| crystal | space group | case | functional | remark | result |
|---|---|---|---|---|---|
| GaTiLa$_2$O$_6$ | P4/mmm, No. 123 | at p = 20 GPa | r2SCAN+D3(BJ)-ATM | doubtful | density of states at the Fermi level 0.272 states/eV per atom; spin polarisation near the Fermi level 64.95 % |
| Ta$_3$WS$_3$Se$_5$ | Pm, No. 6 | - | PBE+D3(BJ) | - | volume 20.1 Å³ per atom |
| ReMoW$_2$Se$_8$ | P3m1, No. 156 | at p = 8 GPa | PBE+D3(BJ) | - | volume 17.7 Å³ per atom |
| TiVCN | R3m, No. 160 | - | SCAN | - | density of states within about 0.2 eV of the Fermi level 0.398 states/eV per atom; mean Fermi velocity 4.505 10⁵ m/s |
| triniobium tin | Pm$\bar{3}$m, No. 221 | - | GGA-PBE | - | density of states within about 0.2 eV of the Fermi level 1.042 states/eV per atom |
| ordered Hf$_{0.75}$Ti$_{0.25}$O$_2$ | Amm2, No. 38 | at the lattice parameters of Hf$_3$ZrO$_8$ | GGA-PBEsol | doubtful | hole mass (harmonic mean over directions) 1.583 m_e |
| LaB6 | Pm-3m | at 10 GPa | GGA-PBEsol | - | density of states within about 0.2 eV of the Fermi level 0.118 states/eV per atom |
| HgAuAgSiS$_4$ | I$\bar{4}$, No. 82 | - | DFT-LDA | doubtful: the gap is so narrow that the bands may be crossed or inverted | calculated smallest direct gap 0.133 eV |
| YGaN$_2$ | P3m1, No. 156 | - | DFT-LDA | - | volume 14.3 Å³ per atom |
| Mn$_3$PO$_7$ | R3m, No. 160 | - | HSE | - | net magnetic moment 1.09 μB per atom |
| fcc chromium | - | - | DFT-LDA | doubtful: the cell is unstable against strain in DFT | elastic constant C11 51.71 GPa; elastic constant C12 395.7 GPa; elastic constant C44 -86.23 GPa |
| KNaH2 | P4/mmm | +1.5% shear strain between [110] and [001] | RPBE+D3 | - | calculated band gap 2.72 eV |
| Al$_4$NAs$_3$ | Pmm2, No. 25 | - | PET-OMat-S (machine-learned potential) | - | formation energy -0.53 eV per atom |
| TaNbP2 | Pmm2 | -1.5% biaxial strain in the (010) plane | MACE-MPA-0 (machine-learned potential) | - | energy relative to the unstrained cell 8.555 meV/atom; mean in-plane stress, positive in tension -6.061 GPa |
| Al$_2$Ni$_2$CoTi | Amm2, No. 38 | uniaxial [010] strain of +1.6%, laterally clamped | r²SCAN | - | density of states within about 0.2 eV of the Fermi level 0.626 states/eV per atom; energy relative to the unstrained cell 2.834 meV/atom; uniaxial stress, positive in tension 4.825 GPa |
| CrAgP$_2$Se$_6$ | - | 2D sheet, uniaxial ΔL/L$_0$ = +1.2% along the in-plane direction orthogonal to a shortest lattice vector | DFT-LDA | - | electron affinity 4.64 eV |